Computed values

| crystal | method | remark | result |
|---|---|---|---|
| gaseous Hf(CH3O)3(NH2) | ωB97X-D3(BJ) | - | dipole moment 0.35 D |
| the reaction SiICH3* → SiCH3* + I* on Si-terminated tetragonal WSi2(112) | rev-vdW-DF2 | not checked against measurements | reaction energy (each species adsorbed separately) -0.28 eV |